Calculations on orthorhombic As1 Cs2 H4 P1 (Imm2) with r²SCAN yield a mean bond length at the P site for 2-fold coordination of 1.432 Å.